Computed values

[DFT (PBEsol)] lithium thioantimonite [R-3], neutral H in an interstitial position (H_{i}), 28-atom host supercell: largest atomic shift in the host crystal = 0.429 angstrom
[r2SCAN+D3(BJ)] trigonal selenium, neutral Se interstitial (Se_{i}), 27-atom host supercell: largest atomic shift in the host crystal = 0.976 angstrom
[DFT (PBE)] HfZr3O8 [Pmm2], neutral O vacancy (site 4 of 6), 24-atom cell: largest atomic shift in the host crystal = 0.097 angstrom
[DFT (PBE)] CaF2-type cobalt disilicide, neutral Si interstitial (Si_{i}), 24-atom host supercell: largest atomic shift in the host crystal = 1.912 angstrom
[DFT (PBEsol)] magnesium cobalt sulfide [Fd-3m], neutral Cu in an interstitial position (Cu_{i}), 28-atom host supercell: largest atomic shift in the host crystal = 0.437 angstrom
[DFT (PBEsol)] PdTe2 [P-3m1], neutral Pd interstitial, 27-atom cell: largest atomic shift in the host crystal = 0.202 angstrom
[DFT (r2SCAN)] GeSi5N8 [I-4], neutral H in an interstitial position (H_{i}), 56-atom host supercell (remark: doubtful: a missing or small moment may come from starting with too little spin, or none): largest atomic shift in the host crystal = 0.271 angstrom
[DFT (PBEsol)] HfZrTiN3 [P3m1], neutral N interstitial (N_{i}), (0001)-oriented, in-plane biaxial strain of +1.5%, supercell size 24 atoms: largest atomic shift in the host crystal = 0.655 angstrom
[DFT (PBE)] tungsten, neutral C in an interstitial position (C_{i}), 32-atom host supercell: largest atomic shift in the host crystal = 0.354 angstrom
[DFT (PBEsol)] Hf5C2N3 [C2/m], neutral B in an interstitial position (B_{i}), 30-atom host supercell: largest atomic shift in the host crystal = 0.488 angstrom
[DFT (PBE)] BAlSb2 [R3m], neutral Cu in an interstitial position (Cu_{i}), 28-atom host supercell: largest atomic shift in the host crystal = 0.105 angstrom
[DFT (PBE)] Al3N2P [P3m1], neutral H in an interstitial position (H_{i}), 24-atom host supercell: largest atomic shift in the host crystal = 0.174 angstrom
[rVV10] BaThBr6 [Pmma], neutral Cu in an interstitial position (Cu_{i}), 32-atom host supercell: largest atomic shift in the host crystal = 0.257 angstrom
[DFT (PBEsol)] LaPt2Si2 [I4/mmm], neutral C in an interstitial position (C_{i}), 25-atom host supercell: largest atomic shift in the host crystal = 0.564 angstrom
[DFT (PBEsol)] Ba2ZrTiO6 [Pmm2], neutral O interstitial (O_{i}), 40-atom host supercell: largest atomic shift in the host crystal = 0.683 angstrom
[PBE+D3(BJ)] Mo2S3Te [P3m1], neutral Cu in an interstitial position (Cu_{i}), 24-atom host supercell: largest atomic shift in the host crystal = 0.232 angstrom
[DFT (PBEsol)] gallium phosphide [C2/m], neutral Ga interstitial (Ga_{i}), (11-20)-oriented, in-plane biaxial strain of -1%, supercell size 36 atoms: largest atomic shift in the host crystal = 0.199 angstrom
[DFT (PBE)] Li2ClBr [P4/mmm], neutral Li interstitial, 32-atom cell: largest atomic shift in the host crystal = 0.803 angstrom
[DFT (PBE)] Cu2InGaS4 [I-4], neutral S interstitial, 32-atom cell: largest atomic shift in the host crystal = 0.913 angstrom
[DFT (PBE)] GaBP2 [R3m], neutral Cu in an interstitial position (Cu_{i}), +1.6% equibiaxial strain in (0001) ∥ cubic {111}, supercell size: 28 atoms: largest atomic shift in the host crystal = 0.509 angstrom
[DFT (PBEsol)] TaSnS2 [P6_3/mmc], neutral Ta interstitial (Ta_{i}), 32-atom host supercell: largest atomic shift in the host crystal = 1.737 angstrom
[PBE+D3(BJ)] 1T-titanium diselenide [P-3m1], neutral Li in an interstitial position (Li_{i}), 27-atom host supercell: largest atomic shift in the host crystal = 0.067 angstrom
[DFT (r2SCAN)] HfZr2TiO8 [I-4], neutral Hf interstitial (Hf_{i}), 24-atom host supercell: largest atomic shift in the host crystal = 0.292 angstrom
[DFT (PBEsol)] Hf2ZrTiO8 [Pm], neutral O interstitial (O_{i}), 24-atom host supercell: largest atomic shift in the host crystal = 0.528 angstrom
[rVV10] NbMoTe4 [P-6m2], neutral H interstitial, 24-atom cell: largest atomic shift in the host crystal = 0.130 angstrom
[PBE+D3(BJ)] 1T-TiS2 [P-3m1], neutral S interstitial, under +1.5% of biaxial strain in the (0001) plane, 27-atom cell: largest atomic shift in the host crystal = 1.014 angstrom
[DFT (PBEsol)] Na3AuS2 [R-3c], neutral Li in an interstitial position (Li_{i}), 24-atom host supercell: largest atomic shift in the host crystal = 0.398 angstrom
[DFT (PBEsol)] aluminum selenide [R3], neutral Al interstitial (Al_{i}), 40-atom host supercell: largest atomic shift in the host crystal = 0.785 angstrom
[PBE+D3(BJ)] Ga8Se7S [P3m1], neutral H in an interstitial position (H_{i}), 48-atom host supercell: largest atomic shift in the host crystal = 0.499 angstrom
[DFT (PBE)] LaAu2 [Imma], neutral H in an interstitial position (H_{i}), 24-atom host supercell: largest atomic shift in the host crystal = 0.075 angstrom
[DFT (PBEsol)] GeSi3O8 [C2], neutral Cu in an interstitial position (Cu_{i}), 24-atom host supercell: largest atomic shift in the host crystal = 0.667 angstrom
[DFT (r2SCAN)] HfTh3Pd12 [P-3m1], neutral H in an interstitial position (H_{i}), 32-atom host supercell: largest atomic shift in the host crystal = 0.078 angstrom